DFT results

Compound  Symmetry  Method  Remark  Result
HfNi₅Sb  P4/mmm, tetragonal  r²SCAN  -  elastic stiffness constant C11 197 GPa; elastic stiffness constant C12 147 GPa; elastic stiffness constant C13 135 GPa; elastic stiffness constant C33 227 GPa; elastic stiffness constant C44 51.8 GPa; elastic stiffness constant C66 87.8 GPa
Pt₄CuAu  P4/mmm, tetragonal  r²SCAN  -  elastic stiffness constant C11 364 GPa; elastic stiffness constant C12 151 GPa; elastic stiffness constant C13 193 GPa; elastic stiffness constant C33 263 GPa; elastic stiffness constant C44 54.8 GPa; elastic stiffness constant C66 20.0 GPa
Na₃AlH₆  P2₁/c, monoclinic  r²SCAN  -  elastic stiffness constant C44 26.2 GPa; elastic stiffness constant C55 24.7 GPa; elastic stiffness constant C66 19.7 GPa; elastic stiffness constant C15 2.0 GPa; elastic stiffness constant C25 5.4 GPa; elastic stiffness constant C35 -8.1 GPa
ordered TiGe₁.₅Si₀.₅  Pmma, orthorhombic  r²SCAN  -  elastic stiffness constant C44 80.8 GPa; elastic stiffness constant C55 96.5 GPa; elastic stiffness constant C66 109 GPa
V₁₂MoGe₃  Pmmm, orthorhombic  r²SCAN  -  elastic stiffness constant C11 316 GPa; elastic stiffness constant C12 131 GPa; elastic stiffness constant C13 143 GPa; elastic stiffness constant C22 329 GPa; elastic stiffness constant C23 140 GPa; elastic stiffness constant C33 320 GPa
ZrNbGe₂Sb₂  P4mm, tetragonal  r²SCAN  -  elastic stiffness constant C11 206 GPa; elastic stiffness constant C12 71.8 GPa; elastic stiffness constant C13 63.9 GPa; elastic stiffness constant C33 243 GPa; elastic stiffness constant C44 83.9 GPa; elastic stiffness constant C66 111 GPa
Mg₂SnO₄  Pbam, orthorhombic  r²SCAN  -  elastic stiffness constant C44 107 GPa; elastic stiffness constant C55 44.9 GPa; elastic stiffness constant C66 102 GPa
Ti5Co6In  Cmmm  r²SCAN  -  elastic stiffness constant C11 294 GPa; elastic stiffness constant C12 89.6 GPa; elastic stiffness constant C13 101 GPa; elastic stiffness constant C22 288 GPa; elastic stiffness constant C23 103 GPa; elastic stiffness constant C33 276 GPa
(O2)Mn2F9  C2/c  r2SCAN+U+rVV10  -  elastic stiffness constant C44 26.2 GPa; elastic stiffness constant C55 13.9 GPa; elastic stiffness constant C66 15.0 GPa; elastic stiffness constant C15 -6.8 GPa; elastic stiffness constant C25 -1.4 GPa; elastic stiffness constant C35 -6.9 GPa
Fe2P2O7·2H2O  P21/c  r2SCAN+U  -  elastic stiffness constant C44 43.6 GPa; elastic stiffness constant C55 27.3 GPa; elastic stiffness constant C66 26.0 GPa; elastic stiffness constant C15 -6.9 GPa; elastic stiffness constant C25 -9.2 GPa; elastic stiffness constant C35 -3.6 GPa
Cu₃Fe₄(PO₄)₆  P1̄, triclinic  r2SCAN+U  -  elastic stiffness constant C44 49.6 GPa; elastic stiffness constant C55 49.9 GPa; elastic stiffness constant C66 49.7 GPa; elastic stiffness constant C14 -4.7 GPa; elastic stiffness constant C15 -11.6 GPa; elastic stiffness constant C16 3.1 GPa
TaNbSe₃  P2₁/m, monoclinic  r²SCAN  -  elastic stiffness constant C46 17.8 GPa
Ag₂SnTeS₂  Imm2, orthorhombic  r2SCAN+rVV10  -  elastic stiffness constant C44 18.1 GPa; elastic stiffness constant C55 13.2 GPa; elastic stiffness constant C66 4.6 GPa
CsCdAuS2  Cmme  r2SCAN+rVV10  -  elastic stiffness constant C11 40.2 GPa; elastic stiffness constant C12 11.3 GPa; elastic stiffness constant C13 17.7 GPa; elastic stiffness constant C22 45.2 GPa; elastic stiffness constant C23 26.8 GPa; elastic stiffness constant C33 42.1 GPa
HfPd2Au6  C2/m  r²SCAN  -  elastic stiffness constant C44 62.7 GPa; elastic stiffness constant C55 41.8 GPa; elastic stiffness constant C66 47.5 GPa; elastic stiffness constant C15 0.1 GPa; elastic stiffness constant C25 2.2 GPa; elastic stiffness constant C35 4.0 GPa
NaSn(HPO₄)F  Pnma, orthorhombic  r2SCAN+rVV10  elastically unstable  elastic stiffness constant C11 65.2 GPa; elastic stiffness constant C12 17.5 GPa; elastic stiffness constant C13 20.8 GPa; elastic stiffness constant C22 112 GPa; elastic stiffness constant C23 17.0 GPa; elastic stiffness constant C33 67.2 GPa
ordered Hf₀.₅Ti₀.₅O₂  P2/c, monoclinic  r²SCAN  -  elastic stiffness constant C46 -3.6 GPa
KZn(HPO₄)(H₂PO₄)·H₂O  P1̄, triclinic  r²SCAN  -  elastic stiffness constant C45 -5.3 GPa; elastic stiffness constant C46 -1.3 GPa; elastic stiffness constant C56 -3.8 GPa
NiNTe  P21/c  r2SCAN+rVV10  -  elastic stiffness constant C11 15.6 GPa; elastic stiffness constant C12 5.7 GPa; elastic stiffness constant C13 7.9 GPa; elastic stiffness constant C22 58.7 GPa; elastic stiffness constant C23 17.3 GPa; elastic stiffness constant C33 45.7 GPa
Sr₂MnSn₂O₈  C2/m, monoclinic  r2SCAN+U  -  elastic stiffness constant C46 -6.5 GPa
monoclinic CsHSO₄  -  r²SCAN  -  elastic stiffness constant C46 -0.7 GPa
Ca₈AgSn₂  C2/m, monoclinic  r²SCAN  -  elastic stiffness constant C44 24.7 GPa; elastic stiffness constant C55 8.9 GPa; elastic stiffness constant C66 28.3 GPa; elastic stiffness constant C15 -7.3 GPa; elastic stiffness constant C25 2.4 GPa; elastic stiffness constant C35 -2.2 GPa
BaLaMg₄  F4̄3m, cubic  r²SCAN  -  elastic stiffness constant C11 49.8 GPa; elastic stiffness constant C12 19.3 GPa; elastic stiffness constant C44 18.7 GPa
C10H8Br2CdN2  Pban  r2SCAN+rVV10  -  elastic stiffness constant C44 0.7 GPa; elastic stiffness constant C55 1.2 GPa; elastic stiffness constant C66 0.6 GPa
Na₃Ga(PO₄)₂  P1̄, triclinic  r²SCAN  -  elastic stiffness constant C24 -2.8 GPa; elastic stiffness constant C25 -2.8 GPa; elastic stiffness constant C26 0.3 GPa; elastic stiffness constant C34 1.4 GPa; elastic stiffness constant C35 11.1 GPa; elastic stiffness constant C36 0.3 GPa
SnGe₂F₈  C2/m, monoclinic  r2SCAN+rVV10  elastically unstable  elastic stiffness constant C46 8.2 GPa
BaSiP₂  I4̄2d, tetragonal  r2SCAN+rVV10  -  elastic stiffness constant C11 131 GPa; elastic stiffness constant C12 57.1 GPa; elastic stiffness constant C13 35.5 GPa; elastic stiffness constant C33 65.8 GPa; elastic stiffness constant C44 31.1 GPa; elastic stiffness constant C66 38.6 GPa
HfTi₅C₃  C2/m, monoclinic  r²SCAN  -  elastic stiffness constant C11 351 GPa; elastic stiffness constant C12 92.0 GPa; elastic stiffness constant C13 139 GPa; elastic stiffness constant C22 364 GPa; elastic stiffness constant C23 94.5 GPa; elastic stiffness constant C33 344 GPa
LaAg₃Se₃  R3̄, rhombohedral  r2SCAN+rVV10  -  elastic stiffness constant C11 74.5 GPa; elastic stiffness constant C12 34.2 GPa; elastic stiffness constant C13 32.9 GPa; elastic stiffness constant C33 83.6 GPa; elastic stiffness constant C44 18.9 GPa; elastic stiffness constant C14 1.1 GPa
Ba₃Zr₂VO₉  C2/m, monoclinic  r2SCAN+U  -  elastic stiffness constant C46 -5.6 GPa
Mn₂FeMoO₆  P1, triclinic  r2SCAN+U  -  elastic stiffness constant C11 275 GPa; elastic stiffness constant C12 149 GPa; elastic stiffness constant C13 110 GPa; elastic stiffness constant C22 265 GPa; elastic stiffness constant C23 113 GPa; elastic stiffness constant C33 224 GPa
C₁₄H₁₀Br₂CuN₄  P2₁/c, monoclinic  r2SCAN+rVV10  -  elastic stiffness constant C11 15.6 GPa; elastic stiffness constant C12 15.3 GPa; elastic stiffness constant C13 10.1 GPa; elastic stiffness constant C22 71.3 GPa; elastic stiffness constant C23 14.0 GPa; elastic stiffness constant C33 24.6 GPa